Simulation summary

According to HISS, oxygen vacancy near the HfSiO4/Si(001) interface (interface 1: HfSiO4/top Si(001) face, depth into amorphous HfSiO4: 2.7 Å, site coordination: 2 Hf + 1 Si) (remark: one site in one model; includes a wider rearrangement of the stack; not converged with the cell's size; a lower structure may be missing; the same calculation in HSE06 missed its lab check) has a +2/0 CTL with respect to the VBM of Si of 1.05 eV. At the r²SCAN level, N on Si's site with added H near the interface of nitrided SiO2 on Si(001) (at a depth of 2.6 Å in the Si from interface 1) (remark: one site in one model; the passivant doesn't stay bonded at the defect; includes a wider rearrangement of the stack; the same calculation in HSE06 missed its lab check) shows a +1/0 CTL with respect to the VBM of Si of 0.22 eV and a 0/-1 CTL with respect to the VBM of Si of 0.66 eV.